First-principles data

formula	method	remark	result
glassy silicon aluminum oxide (Si0.93Al0.07O1.965)	r2SCAN+rVV10	a learned potential made the glass	density 2.275 g/cm³; Young's modulus 72.2 GPa; mean coordination of the cations 3.99; mean bond length 1.628 Å; formation energy -2.96 eV/atom
glassy germanium zirconium hafnium oxide (Ge0.59Zr0.22Hf0.19O2)	r2SCAN+rVV10	a learned potential made the glass	density 5.524 g/cm³; Young's modulus 96.3 GPa; mean coordination of the cations 5.18; mean bond length 1.953 Å; formation energy -2.52 eV/atom
melt-quenched amorphous Fe-Nb-B (19 at.% Nb and 13 at.% B, balance Fe)	DFT-r2SCAN	a learned potential made the glass	density 7.763 g/cm³; mean coordination 12.4; mean bond length 2.605 Å; formation energy 0.0654 eV/atom
glassy AlMgCaON (29.7 at.% Al, 11.2 at.% Mg, 7.8 at.% Ca, 27.2 at.% O and 24.1 at.% N)	r2SCAN+rVV10	a learned potential made the glass	density 2.976 g/cm³; Young's modulus 155 GPa; mean coordination of the cations 4.46; mean bond length 2.022 Å; formation energy -2.22 eV/atom
glassy hafnium aluminum oxide (Al/(Hf+Al) = 0.35)	r2SCAN+rVV10	a learned potential made the glass	density 7.683 g/cm³; Young's modulus 156 GPa; mean coordination of the cations 5.75; mean bond length 2.020 Å; formation energy -3.56 eV/atom
amorphous Al29Ta27Hf25Si19 oxide	r2SCAN+rVV10	a learned potential made the glass	density 6.021 g/cm³; Young's modulus 104 GPa; mean coordination of the cations 5.13; mean bond length 1.914 Å; formation energy -3.21 eV/atom
amorphous As33Sb31S26Se10	r2SCAN+rVV10	a learned potential made the glass	density 4.673 g/cm³; Young's modulus 21.0 GPa; mean coordination 2.70; mean bond length 2.554 Å; formation energy -0.0456 eV/atom
glassy SiAlON (28.7 at.% Si, 11.7 at.% Al, 29.2 at.% O and 30.4 at.% N)	r2SCAN+rVV10	a learned potential made the glass	density 2.820 g/cm³; Young's modulus 164 GPa; mean coordination of the cations 4.03; mean bond length 1.736 Å; formation energy -1.99 eV/atom
amorphous As35Sb31Se34	r2SCAN+rVV10	a learned potential made the glass	density 5.223 g/cm³; Young's modulus 23.0 GPa; mean coordination 2.72; mean bond length 2.609 Å; formation energy -0.0222 eV/atom
glassy titanium lead oxide (Ti0.87Pb0.13O1.87)	r2SCAN+rVV10	a learned potential made the glass	density 4.687 g/cm³; Young's modulus 102 GPa; mean coordination of the cations 5.72; mean bond length 2.042 Å; formation energy -3.13 eV/atom
melt-quenched amorphous Fe-B-Ta (13 at.% B and 9 at.% Ta, balance Fe)	DFT-r2SCAN	a learned potential made the glass	density 8.743 g/cm³; mean coordination 12.3; mean bond length 2.546 Å; formation energy 0.0819 eV/atom
melt-quenched amorphous Ti-B-Al (30 at.% B and 18 at.% Al, balance Ti)	DFT-r2SCAN	a learned potential made the glass	density 4.096 g/cm³; mean coordination 11.5; mean bond length 2.641 Å; formation energy -0.355 eV/atom
glassy zirconium hafnium lanthanum oxide (Hf/(Zr+Hf+La) = 0.28, La/(Zr+Hf+La) = 0.15)	r2SCAN+rVV10	a learned potential made the glass	density 6.723 g/cm³; Young's modulus 133 GPa; mean coordination of the cations 6.61; mean bond length 2.189 Å; formation energy -3.71 eV/atom
glassy Te-Sb-Ge (42 at.% Sb and 5 at.% Ge, balance Te)	r2SCAN+rVV10	a learned potential made the glass	density 5.821 g/cm³; Young's modulus 21.1 GPa; mean coordination 2.70; mean bond length 2.872 Å; formation energy 0.0291 eV/atom
amorphous Ge9Ag5Te66S20	r2SCAN+rVV10	a learned potential made the glass	density 5.326 g/cm³; Young's modulus 22.7 GPa; mean coordination 2.66; mean bond length 2.681 Å; formation energy 0.0381 eV/atom
glassy indium aluminum gallium tin oxide (Al/(In+Al+Ga+Sn) = 0.16, Ga/(In+Al+Ga+Sn) = 0.15, Sn/(In+Al+Ga+Sn) = 0.07)	r2SCAN+rVV10	a learned potential made the glass	density 6.154 g/cm³; Young's modulus 119 GPa; mean coordination of the cations 5.31; mean bond length 2.073 Å; formation energy -2.04 eV/atom